At the HSE06@PBE level, a (101̄0) slab of 6H-ZnS (film 11.1 angstroms in thickness) shows an electron affinity χ of 3.91 eV. Measurements on ZnS (zincblende, F-43m) find an electron affinity of 3.9 eV.
At the DFT-PBE level, the neutral point defect Ni_Ir in IrNi₃Ge₂Si₂ (I4mm) (relative to the pure elements, supercell of 32 atoms) shows a formation energy of 0.17 eV.